DFT results

Task: estimate the DFT-r2SCAN result for rhombohedral MgTi3Co4 (space group R-3m, no. 166).
Answer: average volume per atom 13.2 Å^3/atom

Q: What does r²SCAN+rVV10 give for hexagonal Ca(SH)Br (space group P6_3mc, no. 186)?
A: The density is 2.61 g/cc, the decomposition energy (negative if stable) is 29 meV/atom and the cohesive energy of the solid is 3.80 eV atom⁻¹.